[r2SCAN+rVV10] •Ge≡Si3 dangling-bond center close to the SiO2/relaxed Si0.75Ge0.25(001) interface, 0.5 Å into the Si0.75Ge0.25 from interface 2, total charge 0, reaction: Ge• + H2 → Ge-H + H (remark: one path at one site in one model; the end was held apart, and is no minimum; the same calculation in HSE06 missed its lab check): ΔEFS vs. DB⁰ + H2(g) = 1.31 eV
[r2SCAN+rVV10] two-Si-backed N dangling-bond trap near Si3N4 on polar-face Al0.25Ga0.75N, 1.8 Å into the amorphous Si3N4 from interface 2, the N face, (000-1), of Al0.25Ga0.75N against Si3N4, total charge 0, reaction: among the atoms of N• + H2, a step that breaks N-H and N-H and forms N-Si, N-H and Si-H (remark: one path at one site in one model; the products have a lower arrangement; not checked against measurements): ΔEFS vs. DB⁰ + H2(g) = -0.31 eV